First-principles data

[r2SCAN+rVV10] adsorbed W monomer on I-modified Cu(100) (¼ ML I) (remark: the added element's arrangement is assumed): shortest distance to an Cu atom at the most stable adsorption site = 2.64 Å, had at the global-minimum site (zero at the clean surface's outermost atom) = -0.12 Å, Bader charge at the lowest-energy site = 0.85 e, size of the adatom's Hirshfeld spin moment at its lowest-energy binding site = 2.03 μ_B